Simulation summary

| formula | space group | system | functional | remark | result |
|---|---|---|---|---|---|
| half-Heusler YNiBi | - | +3% biaxial strain parallel to (001) | PET-OMAD-S (machine-learned potential) | without LO-TO splitting | highest optical phonon frequency at Γ 181 cm⁻¹ |
| monoclinic HfPtS$_4$ | P2/m | - | HSE | - | theoretical band gap E$_g$ 1.3 eV |
| WMoTe4 | Cc | - | rev-vdW-DF2 | - | theoretical band gap E$_g$ 0.8 eV |
| monoclinic NaLiC$_2$ | C2/c | -1.5% biaxial strain parallel to (001) | GGA-PBE | - | distance from lithium to the furthest atom in its first coordination sphere 2.410 Å; strain along the (001) plane normal 1.445 % |
| SrMg2Bi2 | P-3m1 | - | DFT-LDA | - | formation energy -0.7 eV atom⁻¹ |
| rhombohedral Si$_5$Ge$_4$Sn | R3m | -1.6% biaxial strain parallel to (0001) | GGA-PBE | - | mean atomic volume 22 Å³/atom |
| D03 Fe$_3$Ni | - | 3 GPa | GGA-PBEsol | - | theoretical band gap E$_g$ 0.0 eV |
| trigonal Zn$_2$BiBr | P3m1 | - | LDA (VWN) | - | theoretical band gap E$_g$ 0.0 eV |